First-principles data

| compound | symmetry | case | theory | computed energy band gap [eV] |
|---|---|---|---|---|
| orthorhombic HfAgNiCu | Pmmm | in the HfRhNiCu lattice | r²SCAN+rVV10 | 0.00 |
| rhombohedral YNiO3 | R-3c | in the LaNiO3 lattice | PBEsol+SOC | 0.00 |
| tetragonal MgPt2In | I4/mmm | - | TPSS | 0.00 |
| cubic Fr2PdH6 | Fm-3m | pressurized to 2 GPa | optB86b-vdW | 3.10 |
| Nb3Ru2Mo4 | P-3m1 | - | HSE06 | 0.00 |
| tetragonal BaAgSi3 | I4mm | - | HISS+SOC | 0.00 |
| tetragonal Ca3PbS4 | P4/mmm | pressurized to 4 GPa | MS1 | 1.22 |
| Cu3PtCd8 | Pm-3m | - | HSE06 | 0.00 |